Within r2SCAN, N_O in amorphous In-Ga-Zn-O (In:Ga:Zn = 1:4:1) (charge +1, as N bonded to an O, with O bonded to Ga at 1.84 Å, Ga at 2.34 Å, In at 2.57 Å, and N bonded to Ga at 1.90 Å, Ga at 2.12 Å, Ga at 2.16 Å) (remark: a learned potential made the glass) is found to have an oxygen–nitrogen bond length of 1.553 Å, a highest harmonic vibrational frequency of the defect atoms (host fixed) of 747 cm^-1, a net atomic charge of that O from Bader analysis of -0.91 e and a net atomic charge of that N from Bader analysis of -0.92 e. Within r2SCAN, one N atom replacing one O atom in a-InGaZnO4 at a reduced density of 4.75 g/cm³ (charge +1, as N bonded to an O, with O bonded to Zn at 1.89 Å, In at 2.20 Å, and N bonded to Ga at 1.88 Å, Zn at 1.99 Å, Zn at 2.00 Å, Zn at 2.46 Å) (remark: a learned potential made the glass; the holes would rather be in the valence band) is found to have an oxygen–nitrogen bond length of 1.506 Å, a highest harmonic vibrational frequency of the defect atoms (host fixed) of 830 cm^-1, a net atomic charge of that O from Bader analysis of -0.86 e and a net atomic charge of that N from Bader analysis of -0.93 e. Within r2SCAN, nitrogen substituting for oxygen in amorphous indium zinc oxide with In:Zn = 5:1 (charge +1, as N bonded to an O, with O bonded to In at 2.19 Å, In at 2.36 Å, In at 2.57 Å, and N bonded to Zn at 1.94 Å, Zn at 2.07 Å, In at 2.13 Å) (remark: a learned potential made the glass) is found to have an oxygen–nitrogen bond length of 1.532 Å, a highest harmonic vibrational frequency of the defect atoms (host fixed) of 733 cm^-1, a net atomic charge of that O from Bader analysis of -0.89 e and a net atomic charge of that N from Bader analysis of -0.86 e. nitrogen substituting for oxygen in amorphous indium gallium oxide with In:Ga = 1:1 (charge +1, as N bonded to an O, with O bonded to In at 2.23 Å, In at 2.48 Å, In at 2.53 Å, and N bonded to Ga at 1.88 Å, In at 2.23 Å, In at 2.23 Å) was studied in r2SCAN (remark: a learned potential made the glass), where its oxygen–nitrogen bond length equals 1.552 Å, its highest harmonic vibrational frequency of the defect atoms (host fixed) equals 726 cm^-1, its net atomic charge of that O from Bader analysis equals -0.89 e and its net atomic charge of that N from Bader analysis equals -0.93 e. N_O in amorphous In-Ga-Zn-O (In:Ga:Zn = 10:1:1) (charge +1, as N bonded to an O, with O bonded to In at 2.20 Å, and N bonded to Ga at 1.93 Å, In at 2.14 Å, In at 2.37 Å) was studied in r2SCAN (remark: a learned potential made the glass), where its oxygen–nitrogen bond length equals 1.504 Å, its highest harmonic vibrational frequency of the defect atoms (host fixed) equals 746 cm^-1, its net atomic charge of that O from Bader analysis equals -0.83 e and its net atomic charge of that N from Bader analysis equals -0.89 e. Within r2SCAN, N on O's site in amorphous In-Ga-Zn oxide (In:Ga:Zn = 1:3:2) (charge +1, as N bonded to an O, with O bonded to Ga at 1.91 Å, Zn at 2.06 Å, and N bonded to Ga at 1.93 Å, Ga at 1.97 Å, Ga at 1.97 Å) (remark: a learned potential made the glass) is found to have an oxygen–nitrogen bond length of 1.515 Å, a highest harmonic vibrational frequency of the defect atoms (host fixed) of 791 cm^-1, a net atomic charge of that O from Bader analysis of -0.88 e and a net atomic charge of that N from Bader analysis of -0.94 e. Within r2SCAN, N on O's site in amorphous In-Ga-Zn oxide (In:Ga:Zn = 4:2:3) (charge +1, as N bonded to an O, with O bonded to Zn at 1.90 Å, Ga at 2.35 Å, In at 2.45 Å, and N bonded to Ga at 1.88 Å, Ga at 1.95 Å, In at 2.14 Å) (remark: a learned potential made the glass) is found to have an oxygen–nitrogen bond length of 1.539 Å, a highest harmonic vibrational frequency of the defect atoms (host fixed) of 798 cm^-1, a net atomic charge of that O from Bader analysis of -0.85 e and a net atomic charge of that N from Bader analysis of -0.99 e.